Computed values

- AlFeKH6 [P312, trigonal]: PBEsol (remark: without LO-TO splitting) highest-frequency Γ mode without LO–TO splitting 1866 cm^-1
- SbPS2Se2 [P1, triclinic]: PBEsol (remark: without LO-TO splitting) highest-frequency Γ mode without LO–TO splitting 532 cm^-1